Simulation summary

crystal, symmetry, case, method, remark, result
beta-silicon nitride, P63/m, "Se on the N site (SeN), charge -2, spin 1/2, on the N site with 3 Si at a mean 1.74 Å, about C1 symmetry, nucleus: N with 3 Si at 1.71 to 1.79 Å, 1.79 Å from the atom with the most spin", r2SCAN on HSE06 geometries, this charge is never the stable one; in a test radical the isotropic part was over 25% off the all-electron value, a_iso(¹⁴N) 43.8 MHz; ¹⁴N anisotropic hyperfine constant b (A∥ = a + 2b) 3.02 MHz
aluminum nitride, -, "Zr–Zr defect pair (ZrAl–ZrAl), charge -1, spin 1/2, about Cs symmetry, nucleus: N with 3 Al at 1.87 to 1.88 Å and 2 Zr at 2.17 to 2.62 Å, 2.62 Å from the atom with the most spin", DD-PBE0 on HSE06 geometries, -, a_iso(¹⁴N) -1.39 MHz; ¹⁴N anisotropic hyperfine constant b (A∥ = a + 2b) 1.50 MHz; ¹⁴N nuclear quadrupole coupling constant -1.04 MHz; site spin magnetisation (Voronoi-cell integration) 0.044 electrons
gallium nitride, -, "W on the Ga site (WGa), charge +1, spin 1, about C3v symmetry, nucleus: N with 4 Ga at 1.94 to 1.95 Å, 4.99 Å from the atom with the most spin, mean of 3 alike", DD-PBE0 on HSE06 geometries, -, a_iso(¹⁴N) 1.04 MHz; ¹⁴N anisotropic hyperfine constant b (A∥ = a + 2b) 0.13 MHz; ¹⁴N nuclear quadrupole coupling constant 0.15 MHz; site spin magnetisation (Voronoi-cell integration) 0.004 electrons
zinc blende boron nitride, -, "H–H defect pair (H_i–H_i), charge +1, spin 1/2, about C3v symmetry, nucleus: N with 4 B at 1.56 to 1.61 Å and 1 H at 1.68 Å, 1.68 Å from the atom with the most spin, mean of 3 alike", HSE06, this charge is never the stable one, a_iso(¹⁴N) 15.6 MHz; ¹⁴N anisotropic hyperfine constant b (A∥ = a + 2b) 3.91 MHz; ¹⁴N nuclear quadrupole coupling constant -0.59 MHz; η 0.28; site spin magnetisation (Voronoi-cell integration) 0.063 electrons; integrated s spin density inside the atomic PAW sphere 0.006 electrons